First-principles data

The band of the O-C stretch of CH3 bonded to O (mixed with the skeletal bend at Si bonded to C and three O; 2 modes per cell) at the reacting site after the step O-H* + SiPh(OMe)3 → O-SiPh(OMe)2* + MeOH on (101)-oriented alpha-cristobalite SiO2 with 4.9 Q3 Si-OH surface sites per nm² (1.6 nm² per periodic cell) was studied in rev-vdW-DF2 (remark: such values missed their lab check in r2SCAN+rVV10; the product may have lower forms), where its harmonic wavenumber (intensity-weighted mean) equals 1055 cm-1. MnP-type nickel monosilicide (DFT-r2SCAN optimised structure, b_0 < a_0 < c_0) was studied in PBEsol + Boltzmann transport with a constant mean free path (remark: the same calculation in r2SCAN missed its lab check), where its ordinary weak-field Hall coefficient at 295 K (negative if electron-like) (field along a) equals 0.710 ×10⁻¹⁰ m³/C, its ordinary weak-field Hall coefficient at 295 K (negative if electron-like) (field along b) equals -3.75 ×10⁻¹⁰ m³/C, its ordinary weak-field Hall coefficient at 295 K (negative if electron-like) (field along c) equals 0.398 ×10⁻¹⁰ m³/C and its ordinary weak-field Hall coefficient at 295 K (negative if electron-like) (averaged over directions) equals -0.881 ×10⁻¹⁰ m³/C. The reaction MoCl5 → MoCl4* + Cl* at a full inhibitor layer of 1,2,4-triazole (bound by triazole → C2H3N3*; 2.6 per nm²) on clean (110) facet of Mo (1.54 nm² slab cell, gas phase at 10 Pa) was studied in transition-state theory on r2SCAN+rVV10 (remark: not checked against measurements; an upper limit; with estimated vibrations), where its log10 of the net rate per site in s⁻¹, ignoring competing reactions (250 °C) equals 4.1, its log10 of the net rate per site in s⁻¹, ignoring competing reactions (400 °C) equals 4.1 and its log10 of the net rate per site in s⁻¹, ignoring competing reactions (550 °C) equals 4.0. the CCHC(C)CH(C)O/Ru(10-11) adsorption system was studied in optB88-vdW//rev-vdW-DF2 (remark: the same calculation in rev-vdW-DF2 missed its lab check), where its formation energy (against CH4(g), H2O(g) and H2(g)) equals 6.44 eV. a free-standing (110) slab of nonpolar orthorhombic (Pbcn) Hf0.5Zr0.5O2 with 2 cation layers (hkl relative to a 5.0 Å × 5.7 Å × 5.2 Å cell, alternating Hf and Zr cation planes, unpassivated) was studied in PBEsol on r2SCAN+rVV10 geometries (remark: not checked against measurements), where its energy of the crystal that it was cut from relative to the bulk monoclinic (P21/c) phase equals 146.6 meV per cation. The reaction O-H* + Ru(tmm)(CO)3 → O-Ru(CO)3(tmm·H)* (Ru(tmm)(CO)3 = tricarbonyl(trimethylenemethane)ruthenium) at a full inhibitor layer of bis(dimethylamino)dimethylsilane (bound by SiMe2(NMe2)2 + H* → SiC4H12N* + C2H7N; 3.1 per nm²), less one molecule per cell, on amorphous Ta2O5 surface with an OH density of 4.7 nm⁻² (1.27 nm² slab cell, gas phase at 10 Pa) was studied in transition-state theory on rev-vdW-DF2//r2SCAN+rVV10 (remark: not checked against measurements; from a constrained structure, not a true saddle; one patch of a glass that a learned potential made; the product can fall back, so it assumes a further step that takes 1 s; the slab has a lower form; with estimated vibrations), where its log10 of the net rate per site in s⁻¹, ignoring competing reactions (150 °C) equals -15.2, its log10 of the net rate per site in s⁻¹, ignoring competing reactions (250 °C) equals -15.0 and its log10 of the net rate per site in s⁻¹, ignoring competing reactions (350 °C) equals -14.9. Within r²SCAN, a substitutional Sn impurity at the In site paired with an In vacancy defect in InGaZnO4 (indium gallium zinc oxide) (space group P2/m, No. 10) (row-ordered Ga/Zn, charge state -2, at two In sites, one coordinated by 6 O (2.15–2.21 Å), the other by 6 O (2.17–2.23 Å)) (remark: such values missed their lab check) is found to have an initial-state O 1s binding-energy shift from the perfect crystal (one atom 1.5 Å from the defect's centre) of -1.11 eV, an initial-state O 1s binding-energy shift from the perfect crystal (one atom 1.6 Å from the defect's centre) of -0.95 eV, an initial-state O 1s binding-energy shift from the perfect crystal (mean over 2 atoms 2.7 Å from the defect's centre) of -0.23 eV, an initial-state O 1s binding-energy shift from the perfect crystal (one atom 2.9 Å from the defect's centre) of -1.41 eV, an initial-state O 1s binding-energy shift from the perfect crystal (one atom 3.0 Å from the defect's centre) of -1.42 eV and an initial-state O 1s binding-energy shift from the perfect crystal (one atom 3.5 Å from the defect's centre) of -0.15 eV. Within RPBE//rev-vdW-DF2, the reaction Sc(CH3CH(CH2)CH3)Cp2* + H* → ScCp2* + CH3CH(CH3)CH3* on Al/Sc-terminated Al3Sc(111) (remark: this method puts whole depositions too far uphill; a pose with a barely broken bond is lower) is found to have a reaction energy (each species adsorbed separately) of -1.13 eV. polar orthorhombic (Pca21) ZrO2 with Al on 6.25% of the cation sites and compensating vacancies on 1.56% of the O sites ((001) film at -3% biaxial strain, one quasi-random Zr30Al2O63 cell, uniform polarization reversal through the tetragonal structure) was studied in r2SCAN+rVV10, where its volume per cation site (at the transition state) equals 32.25 Å³ and its theoretical band gap (at the transition state) equals 4.10 eV. An In atom (neighbours O at 2.05, 2.10, 2.10, 2.14 and 2.26 Å; nearest metal In at 3.07 Å; 2.22 Å from the defect) at an O vacancy (charge +2; the missing O was bonded to 3 In and 1 Zn; nearest metals In at 2.2 Å, In at 2.2 Å, In at 2.4 Å, Zn at 2.9 Å and In at 3.6 Å) in amorphous multicomponent oxide with In, Ga and Zn cations in a mole ratio of 2:1:1 was studied in HSE06 ΔSCF on r2SCAN geometries (remark: not checked against measurements; a learned potential made the glass; includes a lasting rearrangement of the glass; without the cell's charged background, about 0.2 eV higher per unit of positive charge), where its core-level In 3d binding-energy shift (relative to its element's mean in the defect-free film) equals 0.51 eV. 4L-MoS2 with stacking order AbA-BaB-AcA-CaC (site order: bottom to top, uppercase = anion) was studied in HSE06-D3(BJ) on r2SCAN+rVV10 geometries (remark: not checked against measurements), where its electrostatic potential step (vacuum above minus below) equals -51.8 mV and its out-of-plane 2D polarization (positive upward) equals -0.459 pC/m. Within ωB97X-D3(BJ), gaseous AsH2(SH) (name: (sulfanyl)arsine) is found to have a As-H distance (center to ligand) of 1.517 Å, a As-S distance of 2.230 Å, a H-As-H angle of 93 degrees and a H-As-S angle of 96 degrees. The Ta interstitial in 2H-tungsten(IV) selenide was studied in HSE06, where its distance from the Ta atom to its nearest neighbour, Se (charge 0) equals 2.29 Å and its distance from the Ta atom to its nearest neighbour, Se (charge -2) equals 2.31 Å. Within r2SCAN+rVV10, (Nd, F) co-doped anatase TiO2 (1 Nd_Ti + 1 F_O in 8 f.u.) (lowest-energy arrangement identified, zero stress, space group Cm (No. 8)) (remark: not checked against measurements; its symmetry isn't settled) is found to have an effective coordination number of Nd of 5.7, a largest displacement of Nd from its ideal site of 0.10 Å, a largest displacement of O from its ideal site of 0.60 Å and a largest displacement of F from its ideal site of 0.81 Å. An O atom (bonded to 2 In and 2 Zn at 1.94 to 2.17 Å) in amorphous In-Ga-Zn oxide (In:Ga:Zn = 3:1:2) (defect-free, quenched sample 2) was studied in HSE06 on r2SCAN geometries (remark: such values missed their lab check; a learned potential made the glass), where its quadrupole coupling C_Q of ¹⁷O equals 4.24 MHz. Within RPBE, Li2RhAl (space group F-43m) (remark: not checked against measurements) is found to have a squared Drude plasma energy of 40.0 eV².